{"compound": "indium gallium zinc oxide InGaZnO4", "space_group": "#10", "system": "lithium-for-zinc substitution complexed with a nitrogen-for-oxygen substitution (Li_Zn–N_O), ordered cation arrangement, at the O site with 2 Ga and 2 Zn nearest neighbours, mean distance 2.03 Å, net magnetization 2 μB in charge state +2 and 1 μB in charge state +1, metastable structure in charge state +1", "method": "DFT-r2SCAN", "remark": "one charge is never the lowest (negative U); such values missed their lab check", "effective phonon energy (charge +2, along the +2/+1 configuration coordinate) [meV]": 20, "relaxation energy (charge +1, from the geometry of charge +2) [eV]": 1.33, "Huang Rhys factor (charge +1, from the geometry of charge +2)": 43, "effective phonon energy (charge +1, along the +2/+1 configuration coordinate) [meV]": 27}
{"compound": "alpha-Al2O3", "system": "lithium-for-aluminum substitution (Li_Al), μ_tot(q = 0) = 0 μB, μ_tot(q = -1) = 1 μB", "method": "HISS", "remark": "one vibration describes it poorly; such values missed their lab check", "effective phonon energy (charge 0, along the 0/-1 configuration coordinate) [meV]": 119, "Huang Rhys factor (charge -1, from the geometry of charge 0)": 110, "effective phonon energy (charge -1, along the 0/-1 configuration coordinate) [meV]": 53, "emission width at 0 K (electron capture at charge 0) [eV]": 1.37}
{"compound": "zinc selenide ZnSe", "system": "gold-for-zinc substitution (Au_Zn), μ_tot(q = +1) = 2 μB, μ_tot(q = 0) = 1 μB", "method": "HISS", "remark": "such values missed their lab check", "effective phonon energy (charge +1, along the +1/0 configuration coordinate) [meV]": 7, "relaxation energy (charge 0, from the geometry of charge +1) [eV]": 0.23, "Huang Rhys factor (charge 0, from the geometry of charge +1)": 24, "effective phonon energy (charge 0, along the +1/0 configuration coordinate) [meV]": 8, "emission width at 0 K (electron capture at charge +1) [eV]": 0.12}
{"compound": "low quartz (SiO2)", "system": "magnesium-for-silicon substitution complexed with interstitial lithium (Mg_Si–Li_i), N↑ − N↓ equivalent to 1 μB at q = +2 and 2 μB at q = +1, higher-lying local minimum at q = +1", "method": "DFT-HSE06", "remark": "it has rearranged away from the named sites; the same atoms are lower as another defect; a lower electronic state was found; one vibration describes it poorly; such values missed their lab check", "effective phonon energy (charge +2, along the +2/+1 configuration coordinate) [meV]": 60, "Huang Rhys factor (charge +1, from the geometry of charge +2)": 310, "effective phonon energy (charge +1, along the +2/+1 configuration coordinate) [meV]": 14, "emission width at 0 K (electron capture at charge +2) [eV]": 1.06}
{"compound": "β-Si3N4", "system": "hafnium-for-silicon substitution complexed with a magnesium-for-silicon substitution (Hf_Si–Mg_Si), μ_tot(q = 0) = 0 μB, μ_tot(q = -1) = 1 μB", "method": "DD-r²SCAN", "remark": "one vibration describes it poorly; such values missed their lab check", "effective phonon energy (charge 0, along the 0/-1 configuration coordinate) [meV]": 83, "Huang Rhys factor (charge -1, from the geometry of charge 0)": 100, "effective phonon energy (charge -1, along the 0/-1 configuration coordinate) [meV]": 35, "emission width at 0 K (electron capture at charge 0) [eV]": 0.68}
{"compound": "ordered Hf0.5Zr0.5O2", "space_group": "#7", "system": "titanium-for-hafnium substitution (Ti_Hf), μ_tot(q = +1) = 1 μB, μ_tot(q = 0) = 0 μB", "method": "DFT-r2SCAN", "remark": "the same atoms are lower as another defect; one charge would lose its carrier to a band; such values missed their lab check", "effective phonon energy (charge +1, along the +1/0 configuration coordinate) [meV]": 27, "relaxation energy (charge 0, from the geometry of charge +1) [eV]": 1.09, "Huang Rhys factor (charge 0, from the geometry of charge +1)": 27, "effective phonon energy (charge 0, along the +1/0 configuration coordinate) [meV]": 34, "emission width at 0 K (electron capture at charge +1) [eV]": 0.57}
{"compound": "monoclinic Ga2O3", "system": "iron-for-gallium substitution complexed with interstitial hydrogen (Fe_Ga–H_i), Ga site with 6 O ligands, mean bond length 2.00 Å, net spin moment 4 μB when the charge is +2 and 5 μB when it is +1", "method": "DD-r²SCAN", "remark": "the pair isn't bound at some charges; such values missed their lab check", "effective phonon energy (charge +2, along the +2/+1 configuration coordinate) [meV]": 42, "relaxation energy (charge +1, from the geometry of charge +2) [eV]": 1.20, "Huang Rhys factor (charge +1, from the geometry of charge +2)": 24, "effective phonon energy (charge +1, along the +2/+1 configuration coordinate) [meV]": 44, "emission width at 0 K (electron capture at charge +2) [eV]": 0.63}